Computed values

Formula; System; Functional; Remark; Infrared intensity (per cell, summed over both in-plane directions) [km/mol]
hydroxylated α-cristobalite SiO2(101) (single silanols, 4.9 OH/nm²); "band of the bend of OH bonded to Si (mixed with the bend of OH bonded to Ga; the lower in wavenumber of 2 such; 2 modes per cell) at the reacting site before the step Ga-O-H* + HfCl4 → Ga-O-HfCl3* + HCl (earlier: GaMe3 binds at O-H and loses Me as CH4, then H2O replaces the grafted group's Me with OH, releasing CH4 (twice)), in-plane cell area of 1.6 nm²"; GGA-PBEsol; "not checked against measurements; another conformer than in r2SCAN+rVV10; rough, from few k-points"; 39